| formula | space group | system | method | work function [eV] |
|---|---|---|---|---|
| CaCo4N4 | I4/m | (100) surface | r2SCAN | 5.0 |
| Fe₂AlB₂ MAB phase(101) surface | - | - | PBEsol | 5.0 |
| Fe₃Co₃Ga₂(112) surface | Pmmm, no. 47 | - | r2SCAN | 4.7 |
| LaCo₄Ru(131) surface | Cmmm, no. 65 | - | PBEsol | 3.9 |
| ZrRh₄Ir(113) surface | P4/mmm, no. 123 | - | r2SCAN | 4.7 |
| Heusler ScAu₂In(110) surface | - | - | r2SCAN | 4.2 |
| Hf₂Mn₃Al(11-20) surface | R-3m, no. 166 | - | r2SCAN | 3.9 |
| WFe₅B₂(001) surface | I4/mcm, no. 140 | - | r2SCAN | 3.9 |
| Ni₂Th₇N₅(111) surface | Cmmm, no. 65 | no spin | r2SCAN | 2.6 |
| Ru₄O₉(310) surface | C2/c, no. 15 | - | r2SCAN | 6.5 |
| NbRe₂Rh₅(001) surface | Pmmn, no. 59 | - | r2SCAN | 4.4 |
| Ti₄Cr₂Ge₅(010) surface | Ibam, no. 72 | - | r2SCAN | 4.4 |